Calculated properties

Task: estimate the HSE06 at r²SCAN's lattice result for the C_Al defect in α-Al2O3 (space group R-3c, No. 167) (charge +3, C1 but nearly C3 symmetry, local vibrational mode: the 2nd highest of 3) (remark: its lab check passed, but had no case like this).
Answer: mode frequency (harmonic) 1428 cm-1

Task: estimate the r²SCAN+rVV10 result for Si(100) slab with H surface coverage of 13.5 atoms per square nanometre, built from the bare p(2×2) surface with buckled dimers (1.18 nm^2 surface supercell) (remark: a rebuilt layer, which a real surface needn't reach).
Answer: q_H from Bader charge analysis, averaged over added H with 1 Si in the first coordination shell -0.67 e and average H–Si bond length of added H bonded to 1 Si 1.488 Å

Q: What does r²SCAN ΔSCF on r²SCAN+rVV10 geometries give for a Si atom (in C3H9Si; bonded to 3 C, and to O of the surface) of the adsorbed product of the step O-H* + SiMe3(NMe2) → O-SiMe3* + HNMe2 on α-quartz SiO2(0001) with 9.7 geminal silanols per nm² (coverage 0.70 per nm²) (remark: not checked against measurements; the product may have lower forms)?
A: The Si 2p3/2 core-electron binding energy shift (ΔCEBE) from Si attached to N and 3 C in an isolated Me3SiNMe2 molecule is 0.70 eV, the initial-state part of the Si 2p3/2 shift (relative to Si bonded to N and 3 C in gaseous SiMe3(NMe2)) is 1.18 eV and the final-state (screening) part of the Si 2p3/2 shift (relative to Si bonded to N and 3 C in gaseous SiMe3(NMe2)) is -0.48 eV.

Task: estimate the RPBE result for aluminum at the Σ5 [001](310) symmetrical tilt grain boundary in fcc iridium (GB solute coverage = 1.07 atoms nm⁻²) (remark: the same calculation in r2SCAN missed its lab check).
Answer: solute segregation energy from its most stable site in bulk Ir to the most favourable segregation site (negative for exothermic segregation) -0.19 eV

Task: estimate the ωB97M-V//ωB97X-D3(BJ) result for the gas-phase dissociative ionization e⁻ + HNiPr2 → NHiPr⁺ (rearranged) + iPr + 2 e⁻ (parent molecule: diisopropylamine).
Answer: minimum energy thermochemically required for the reaction at 0 K 8.18 eV

Task: estimate the a collision-limit estimate on ωB97M-V//PBE0-D3(BJ) result for the gas-phase reaction [BaMe2]2 → 2 BaMe2 (remark: not checked against measurements).
Answer: log₁₀ of the upper-bound high-pressure-limit rate coefficient in s⁻¹ at 200 °C -2.4, log₁₀ of the upper-bound high-pressure-limit rate coefficient in s⁻¹ at 300 °C 1.4 and log₁₀ of the upper-bound high-pressure-limit rate coefficient in s⁻¹ at 400 °C 4.1

Task: estimate the HSE06 on r²SCAN geometries result for an In atom (bonded to 5 O at 2.01 to 2.26 Å) in a-InGaO (In:Ga = 1:2) (defect-free, melt-quenched sample 2) (remark: such values missed their lab check, which had only other elements; a learned potential made the glass).
Answer: quadrupole coupling constant C_Q of ¹¹⁵In -434 MHz

Task: estimate the transition-state theory on r²SCAN+rVV10 result for the etch step *NbO + *Cl → NbOCl(g) (the Nb is an adatom, and takes Cl from the terrace) on Nb(110) with 0.8×10¹⁴ Cl/cm² on its terrace (1.23 nm^2 surface supercell) (remark: not checked against measurements; the products lie above the transition state; the saddle may be that of another motion).
Answer: log10(k [s⁻¹]) of the activated step at 25 °C 4.8, log10(k [s⁻¹]) of the activated step at 250 °C 8.2 and log10(k [s⁻¹]) of the activated step at 600 °C 9.9

Task: estimate the PBE0-D3(BJ)//ωB97X-D3(BJ) result for the unimolecular gas-phase decomposition of BF(NH2) to BF + NH2 (remark: not checked against measurements).
Answer: bond dissociation energy D_0 3.62 eV

Task: estimate the scalar-relativistic Hartree-Fock result for an isolated pair of neutral Ca and Tl atoms (lowest electronic state found, classical scattering by the repulsive part of the potential, by centre-of-mass energy) (remark: not checked against measurements).
Answer: momentum-transport cross section for collisions at 100 eV 5.00 Å², momentum-transport cross section for collisions at 300 eV 2.98 Å², momentum-transport cross section for collisions at 1000 eV 1.60 Å² and momentum-transport cross section for collisions at 3000 eV 0.834 Å²

Task: estimate the optB88-vdW//rev-vdW-DF2 result for the reaction NH* + O* → OH* + N* on Si-terminated ZrSi2(021) (axes c < a < b) (remark: not checked against measurements).
Answer: reaction energy with each species adsorbed separately 0.75 eV

Q: What does B2GP-PLYP-D3(BJ)//ωB97X-D3(BJ) give for gaseous SnF2(NH2) (name: amidodifluorotin) (remark: not checked against measurements)?
A: The vertical ionization potential is 9.57 eV, the VEA is 2.60 eV, the EA (adiabatic) is 3.24 eV and the vertical detachment energy of the anion is 3.81 eV.

Q: What does rev-vdW-DF2 give for N2 adsorbed on Mo(110) with an F precoverage of 10.7 nm⁻² (cell cross-section 1.12 nm^2) (remark: this method missed its lab check on clean surfaces; the layer rearranges into a higher form than its reference, and a lower one may exist; the layer has a lower arrangement that the search missed)?
A: The adsorption energy (negative values indicate binding) is -1.06 eV and the ΔΔE_ads vs. clean surface (positive = weaker binding) is 0.54 eV.

Task: estimate the rev-vdW-DF2 result for cyclo[C(CH2CH3)CH2CH2CH2CH] on Si-terminated IrSi(011) (axes b < a < c) (remark: this method missed its lab check).
Answer: adsorption energy (negative values indicate binding) -1.24 eV and ΔEf [CH4(g)/H2(g) reference] 4.64 eV

Task: estimate the RPBE on rescaled r²SCAN geometries result for Cu (space group Fm-3m, No. 225) (remark: not checked against measurements).
Answer: area-normalized bulk ballistic conductance G_bal/A along [1-10] at 300 K 1.12 ×10¹⁵ S/m²

Task: estimate the r2SCAN meta-GGA result for V_O defect in amorphous In-Ga-Zn oxide, In/Ga/Zn = 3/1/2 (independent structural model 5 with 168 atoms) (remark: a learned potential made the glass; not checked against measurements).
Answer: activation energy for long-range migration out of the deepest trap site, charge +2 1.07 eV

Task: estimate the r²SCAN+rVV10 result for a free-standing (101) film of 8 cation layers cut from polar orthorhombic (Pca21) ZrO2 (polar axis c, with 4 H2O taken up on each face and 1 × (H⁺ taken off on the positive face and H⁺ added on the negative face) per 37 Å² cell) (remark: not checked against measurements).
Answer: relaxation of the metal-layer spacing d_7,8 compared with the bulk crystal (first layer on the positive side of the polarization) -1.0 %

Q: What does r²SCAN+rVV10 on rescaled rev-vdW-DF2 geometries give for B-doped Ru(10-11) (one substitutional dopant, site 0.3 Å below the surface) (remark: the same calculation in rev-vdW-DF2 missed its lab check on pure metals)?
A: The substitutional impurity formation energy (μ_B set by gaseous BH3 minus 3/2 H2, μ_Ru by bulk solid Ru) is -0.69 eV and the segregation energy relative to the equivalent site 4.4 Å below the surface (negative if this site is favored) is -1.66 eV.

Q: What does PBE0-D3(BJ)/SMD//B3LYP-D4 give for the aqueous oxidation of the Si-Sb bond of SiH2(OH)-SbH2 (a cluster model of antimony-doped silicon) by H2O2 (3 further explicit waters, etchant at 1 mol/L, multistep oxidation) (remark: this method missed its lab check; in ωB97M-V/SMD it lies below a neighboring minimum, so is no barrier from that side)?
A: The G_rel of the Si–O bond-forming, H-transfer transition state TS1 (25 °C, zero at separated reactants) is 70.1 kJ/mol.

Task: estimate the rev-vdW-DF2 result for the reaction Co(CO)3(NO)(g) + 3 SiH3Cl(g) → CoSi2(s) + SiHCl3(g) + 3 CO(g) + 4 H2(g) + NO(g) (remark: this method missed its lab check, putting depositions too far uphill).
Answer: ΔE_rxn (electronic) 1.92 eV, ΔG at 200 °C with each gas at 1 bar -1.18 eV, ΔG at 300 °C with each gas at 1 bar -1.76 eV and ΔG at 400 °C with each gas at 1 bar -2.34 eV

Task: estimate the HSE06 (partly with r²SCAN force constants) + T-matrix and Boltzmann transport result for the Mg_Hf defect in monoclinic HfO2 (1 × 10²⁰ defects per cm³ in the -2 charge state, phonon-carrier scattering not included, axes chosen so that a < b < c) (remark: the same calculation in r2SCAN missed its lab check on dopants that give free carriers; the defect's scattering is probably a little low; the host's anharmonic force constants fit less well than usual).
Answer: κph (∥ a, 300 K) 11.2 W/mK, b-axis lattice thermal conductivity κ_lat at 300 K 11.9 W/mK and κ_lat normal to the ab plane at 300 K 9.71 W/mK

Task: estimate the r²SCAN with semicore states result for an O atom (bonded to 1 In and 2 Ga at 1.86 to 2.13 Å) in amorphous InGaZnO4 (cooled at 3 K/ps) (defect-free, quenched sample 7) (remark: such values missed their lab check; a learned potential made the glass).
Answer: nuclear quadrupole coupling constant C_Q of ¹⁷O 5.93 MHz

Task: estimate the rev-vdW-DF2 result for a single F-for-Al substitution 4.9 Å under the mixed Al–Sc termination of Al3Sc(111) (structural relaxation displaces fluorine from the site).
Answer: height of the fluorine atom over the uppermost atoms of the pristine surface -3.88 Å, distance of F from the ideal lattice position 1.26 Å, shortest F–Al distance 1.90 Å, shortest F–Sc distance 2.24 Å, atoms-in-molecules (AIM) charge of fluorine -0.97 e and max. host atom displacement 0.21 Å

Q: What does DFT (PBEsol) give for vacancy-mediated Ag diffusion on the Ti sublattice in C54 TiSi2 (path: the lowest for long-range travel along one line) (remark: a rival form or path lies close; not checked against measurements)?
A: The volume of migration, defined as +∂Em/∂p is 7.9 Å³, the ∂Em/∂ε_biax in the (001) plane, tensile strain positive is -118 meV/% and the change in migration barrier per unit tensile strain, uniaxial stress along [100] is -71 meV/%.

Q: What does r²SCAN+rVV10 give for Na single atom on defective free-standing 1H-WSe2 monolayer with a four-atom vacancy (1 W + 3 neighbouring Se) cut from the upper side (remark: this method missed its lab check)?
A: The binding strength at the deepest site, measured from the isolated atom (positive if bound) is 2.32 eV, the transition-state energy relative to the isolated atom, for passage through the sheet is -1.15 eV, the energy relative to bulk Na at its deepest site is -1.19 eV, the energy of the penetration transition state referenced to bulk Na is -0.02 eV, the ΔE_min (ref. adatom on pristine sheet) is -1.52 eV and the transition-state energy for passing through the sheet, relative to an adatom on the pristine sheet is -0.35 eV.

Task: estimate the rev-vdW-DF2//r²SCAN+rVV10 result for the reaction H2O(g) → O(surface) + H2(g) on O-covered Pt(111) at a coverage of 15.0 O atoms/nm², starting from the clean surface (0.80 nm^2 surface supercell) (remark: r2SCAN+rVV10 missed its lab check; a rebuilt layer, which a real surface needn't reach; r2SCAN+rVV10's magnetism here may be an artefact).
Answer: mean energy of reaction for building up this coverage from zero 1.57 eV

Q: What does ωB97M-V/SMD//B3LYP-D4 give for the aqueous cleavage of the Si-N bond of Si(OH)3-NHCH3 (a cluster model of SiCN) by OH⁻ (3 further explicit waters, etchant at 1 mol/L, associative path) (remark: this method missed its lab check; the change with temperature is unreliable; ωB97M-V's Si-N barriers are far below those from measured etch rates)?
A: The free energy of activation ΔG_act (80 °C, max. rise from reactants or any prior minimum) is 53.9 kJ/mol and the log10 of the pseudo-first-order Eyring rate constant per bond in s⁻¹ at 80 °C and 1 mol/L etchant is 4.9.

Q: What does HSE06 (relaxed in HSE06) give for interstitial H2 in an amorphous In–Ga–Zn oxide with atomic ratio In:Ga:Zn = 1:1:4 (Fermi level at the CBM, referenced to gas-phase H2) (remark: a learned potential made the glass; not checked against measurements)?
A: The site-to-site standard deviation of the formation energy E_f of undissociated H2 beside voids (charge 0) is 0.14 eV.

Task: estimate the optB88-vdW//rev-vdW-DF2 result for Co(PF3)3(ads) → Co(PF3)2(ads) + PF3(ads) on mixed-terminated (Co/Si) CoSi(100) (remark: the same calculation in rev-vdW-DF2 missed its lab check; no saddle, as the path falls straight to the products).
Answer: barrier along the proposed path, relative to the adsorbed reactant 0.14 eV

Task: estimate the RPBE//rev-vdW-DF2 result for the reaction CH2OH* → CHOH* + H* on Sc/Si-terminated ScSi(010) (axes c < a < b).
Answer: forward barrier Ea,fwd, referenced to the adsorbed reactant 1.88 eV

Q: What does r2SCAN meta-GGA give for L12 Pt3Ga (space group Pm-3m) (remark: the lattice has imaginary phonons at 295 K in one or more functionals)?
A: The unit cell dimension a is 3.908 Å.
Experimentally, Pt3Ga (Pm-3m) has a = 3.892 Å (γ', AuCu3 type).

Task: estimate the r2SCAN meta-GGA result for a single La impurity in carbon-doped silicon oxide (SiCOH) with 25% CH2 bridging (EF = E_CBM − Eg/2) (remark: not checked against measurements; the glass is a bond-switching model).
Answer: lowest-energy charge state 1 e